DFT results

WTa2Rb2TeO12 [C2/m] by HSE -> net magnetic moment 0.00 μB per atom
MgBe2P2O8 [P2_1/c] by r²SCAN -> density 2.97 g/cm³, energy above competing phases 29 meV/atom, cohesive energy 5.72 eV/atom
Fe4GeB4O20S2 [P-3] by r2SCAN+U+rVV10 -> shear modulus 60 GPa, Young's modulus 145 GPa
TlHf4Zr2N7 [R-3m] by r²SCAN -> density 10.67 g/cm³, cohesive energy 6.86 eV/atom, states at Fermi level 0.177 per eV per atom
MoSn7Ag16Se8S15Cl [P1] by r2SCAN+rVV10 (remark: the magnetic order is undecided) -> largest atomic moment 0.67 μB, magnetisation 0.01 T, lead of parallel spins over the best other order 0.0 meV per magnetic atom
GaInCs2Se4 [C2], (010) slab by r²SCAN -> surface energy 0.10 J/m²
PdSiSe3 [P4/mnc] by r2SCAN+rVV10 -> net magnetic moment 0.00 μB per atom
VNiB [Cmcm] by r²SCAN -> shear modulus 163 GPa, Young's modulus 405 GPa